Simulation summary

crystal  symmetry  system  functional  result
MgMoN₂  #194  -  r2SCAN  lattice thermal conductivity in its best direction at 300 K by the Boltzmann equation in r2SCAN 67.24 W/(m K)
hexagonal MoP  -  -  G₀W₀@r2SCAN  lifetime of electrons at 2 eV by G0W0 9.3 fs; inelastic mean free path of electrons at 2 eV by G0W0 3.5 nm; inelastic mean free path of electrons at 5 eV by G0W0 1.3 nm; lifetime of holes at 2 eV by G0W0 9.2 fs; inelastic mean free path of holes at 2 eV by G0W0 2.9 nm
LiMg₆AlO₈  #225  -  r2SCAN  electronic permittivity by r2SCAN 2.97
CeV₄O₁₂  #60  -  r2SCAN  formation energy -2.68 eV per atom
Mg₂RuPtIn₂  #134  -  r2SCAN  bulk modulus 99 GPa
Nb₄CP₃  #194  -  PBEsol  volume 14.4 Å³ per atom
MoReO₆  #225  (111) surface  r2SCAN+U  surface energy 0.53 J/m²
ordered Zr₀.₇₅Ti₀.₂₅NbO₃N  #1  -  HSE06  static dielectric constant 25.9